Calculated properties

r²SCAN gives the oxygen vacancy with an added fluorine atom near the interface of SiO$_{2}$ deposited on the polar faces of Al$_{0.25}$Ga$_{0.75}$N (Al$_{0.25}$Ga$_{0.75}$N(0001) metal face/a-SiO$_{2}$ interface 1, 1.0 Å into the SiO$_{2}$) (remark: one site in one model; shallow levels aren't counted) a stable defect charge at E$_{F}$ − E$_{V}$ = 0, with E$_{V}$ that of Al$_{0.25}$Ga$_{0.75}$N of 1 e and a favored charge state under n-type-limit conditions, E$_{F}$ = E$_{C}$ of Al$_{0.25}$Ga$_{0.75}$N of -1 e.